r2SCAN meta-GGA run on ReNa2IBr5, ultrathin sheet (remark: doubtful: it includes the strain energy of another functional's geometry) finished: mixing enthalpy ΔH_mix with respect to Na2ReI6 and Na2ReBr6 in the same 2D structure = 1.662 meV per atom